Computed values

- fcc La in Fm-3m, (001) surface, 12.8 Å film: PET-OMat-S (machine-learned potential) surface formation energy 0.6 J/m2
- SrPd2As2 in I4/mmm, (100) surface, 4.4 Å film: optB88-vdW surface formation energy 0.8 J/m2
- PbInTe$_{2}$(11-20) in R-3m, 6.8 Å film: PBE surface formation energy 0.3 J/m2
- NaK$_{2}$Cl$_{3}$(11-20) in P-3m1, 4.3 Å film: PET-MAD-S 1.6+D3(BJ) (machine-learned potential) surface formation energy 0.4 J/m2
- GaInO$_{3}$(0001) in R-3, 4.7 Å film: PBE (remark: doubtful: it includes the strain energy of another functional's geometry) surface formation energy 1.2 J/m2
- Na$_{2}$KCl$_{3}$(0 1 0) in Immm, 14.8 Å film: PBEsol surface formation energy 0.1 J/m2
- GeSi$_{2}$C$_{2}$Sn(0 1 0) in Cm, 3.4 Å film: PBE surface formation energy 0.8 J/m2
- Zr2BC in R-3m, (10-10) surface, 4.8 Å film: PBE surface formation energy 2.5 J/m2
- WC-type niobium nitride(11-20), 4.4 Å film: PBE (remark: doubtful: it includes the strain energy of another functional's geometry) surface formation energy 2.9 J/m2
- MgZn2-type Ni$_{3}$W$_{2}$Si(10-10), 12.3 Å film: SevenNet-l3i5 (machine-learned potential) surface formation energy 3.2 J/m2
- α-GeTe in R3m, (11-20) surface, 16.9 Å film: PBEsol (remark: doubtful: it includes the strain energy of another functional's geometry) surface formation energy 0.4 J/m2
- In$_{2}$Pt(1 1 1) in Fm-3m, 11.2 Å film: SevenNet-l3i5 (machine-learned potential) surface formation energy 0.6 J/m2
- wurtzite indium nitride(11-20), 5.3 Å film: PBEsol surface formation energy 1.5 J/m2
- NbC in P63/mmc, (10-10) surface, 8.1 Å film: MACE-MPA-0 (machine-learned potential) surface formation energy 2.3 J/m2 [experimental value: NbC (Fm-3m): mean surface energy = 2.35 J/m²]
- LaCu2Sn2 in P4/nmm, (100) surface, 4.5 Å film: LDA (remark: doubtful: it includes the strain energy of another functional's geometry) surface formation energy 1.1 J/m2
- AlPO4 in P21, (001) surface, 4.5 Å film: PBE surface formation energy 0.4 J/m2